At the r²SCAN+U level, Co3 O16 P4 Sb1 (space group Pm) shows a total magnetic moment per atom of 0.00 μB/atom.
At the DFT (r2SCAN) level, Mn3 V4 W1 (space group P4/mmm) shows a total magnetic moment per atom of 0.00 μB/atom.
At the r²SCAN+rVV10 level, C10H11MnO3 (space group P21/m) shows a total magnetic moment per atom of 0.00 μB/atom.
According to DFT (r2SCAN), Np1 O8 S2 (space group C2/m) has a total magnetic moment per atom of 0.27 μB/atom.
According to r²SCAN+rVV10, Fe1 Pu1 Rb1 Se3 (space group P2_1/m) has a total magnetic moment per atom of 0.00 μB/atom.
At the DFT (r2SCAN) level, F1 O4 P1 Pu1 (space group Pnma) shows a total magnetic moment per atom of 0.57 μB/atom.
According to r²SCAN+rVV10, Cl10 Cs3 O1 Ru2 (space group I4/mmm) has a total magnetic moment per atom of 0.00 μB/atom.
According to DFT (r2SCAN), La1 Mn3 Si2 (space group C2/m) has a total magnetic moment per atom of 0.00 μB/atom.
At the r²SCAN+U level, Cu2 Mo1 O12 Sr4 W1 (space group P4/m) shows a total magnetic moment per atom of 0.00 μB/atom.
According to DFT (r2SCAN), Sc6ReO12 (space group R-3) has a total magnetic moment per atom of 0.00 μB/atom.
At the DFT (r2SCAN) level, Cu1 Ni1 Pd2 (space group P4/mmm) shows a total magnetic moment per atom of 0.35 μB/atom.
According to DFT (r2SCAN), Co3 Fe2 Ni1 (space group Cmmm) has a total magnetic moment per atom of 1.99 μB/atom.
At the DFT (r2SCAN) level, EuCoGeN (space group P4/nmm) shows a total magnetic moment per atom of 0.00 μB/atom.
According to DFT (r2SCAN), ScFe2Ge2 (space group Pbcm) has a total magnetic moment per atom of 0.00 μB/atom.
According to DFT (r2SCAN), Co2 Fe1 Sc8 (space group C2/m) has a total magnetic moment per atom of 0.00 μB/atom.
At the DFT (r2SCAN) level, Fe4 Ga1 Ir5 (space group P4/mmm) shows a total magnetic moment per atom of 0.00 μB/atom.
According to r²SCAN+U+rVV10, Ca3 Cl8 V1 (space group R-3m) has a total magnetic moment per atom of 0.00 μB/atom.
At the DFT (r2SCAN) level, Gd1 Li1 Pt4 (space group F-43m) shows a total magnetic moment per atom of 1.21 μB/atom.
According to r²SCAN+U, Cu1 Li1 O9 P3 (space group P-1) has a total magnetic moment per atom of 0.07 μB/atom.
According to DFT (r2SCAN), Ba1 F1 N2 (space group Pmmn) has a total magnetic moment per atom of 0.25 μB/atom.
At the DFT (r2SCAN) level, N6 Pu1 Th3 (space group P-1) shows a total magnetic moment per atom of 0.00 μB/atom.
According to DFT (r2SCAN), Al2 Ir1 Mn2 Ni2 Pt1 (space group P-4m2) has a total magnetic moment per atom of 1.22 μB/atom.
According to DFT (r2SCAN), Ga1 Ni6 Zr1 (space group P4/mmm) has a total magnetic moment per atom of 0.06 μB/atom.
According to DFT (r2SCAN), CuCoHfS4 (space group Imma) has a total magnetic moment per atom of 0.00 μB/atom.